| Formula | Space group | Case | experiment | Method | Result |
|---|---|---|---|---|---|
| InSbSeSn | R3m, #160 | holes | - | HSE06 with spin–orbit coupling | thermoelectric power at 600 K and a carrier density of 1e+18 cm⁻³ 25 μV K⁻¹; thermoelectric power at 600 K and a carrier density of 1e+19 cm⁻³ 30 μV K⁻¹; thermoelectric power at 600 K and a carrier density of 1e+20 cm⁻³ 58 μV K⁻¹; thermoelectric power at 600 K and a carrier density of 1e+21 cm⁻³ 44 μV K⁻¹ |
| α-quartz GeO2 | P3121 | - | GeO2 (amorphous): linear thermal expansion coefficient = 6 10⁻⁶/K | r2SCAN | average linear TEC at T = 100 K 3.9 ppm/°C; average linear TEC at T = 200 K 6.7 ppm/°C; average linear TEC at T = 300 K 8.4 ppm/°C; average linear TEC at T = 400 K 9.2 ppm/°C; average linear TEC at T = 500 K 9.7 ppm/°C; average linear TEC at T = 700 K 10.2 ppm/°C |